{"compound": "Mn6Nb7B8", "space_group": "P6/m, hexagonal", "method": "GGA-PBE", "average volume per atom [Å³/atom]": 11}